DFT results

Zr3In2Ga intermetallic (space group P4/mmm) / PET-OMat-S (machine-learned potential) / bulk modulus: 94 GPa